Crystal, System, Theory, Ge-Br distance at the transition state (a bond that the reaction forms) [Å], Ge-H distance at the transition state (a bond that the reaction forms) [Å], Scissile Br–H bond length in the transition structure [Å], TS bond distance of the Ge–Ge bond cleaved in the reaction [Å], TS imag. freq. (lower limit) [cm-1]
hydrogen-terminated germanium (110) with one Ge-H bond per top-layer atom, "etch step (*Ge)(*GeH)2GeH + HBr(g) → (*Ge)(*GeH)GeHBr + *GeH2 (HBr breaking the Ge-Ge chain bond), 1.36 nm² cell", r²SCAN+rVV10, 2.95, 1.72, 2.20, 3.02, 367